First-principles data

* the reaction Ru(tmm)(CO)3* → Ru(CH2C(CH)CH2)(CO)3* + H* on Ru(10-15) precovered with 8.9 O per nm², 1.69 nm² cell, tmm: trimethylenemethane: harmonic transition-state theory on rev-vdW-DF2 (remark: this method missed its lab check on clean surfaces' barriers; the layer rearranges into a higher form than its reference, and a lower one may exist; an adsorbed state may be short-lived; the layer has a lower arrangement that the search missed; the search may have missed a lower arrangement of the layer; the barrier may be too low, as DFT didn't follow the whole path; may be too fast, as any rise to the separated fragments isn't counted) log10 of the forward rate constant in s⁻¹ (200 °C) 0.6, log10 of the forward rate constant in s⁻¹ (300 °C) 2.8, log10 of the forward rate constant in s⁻¹ (400 °C) 4.4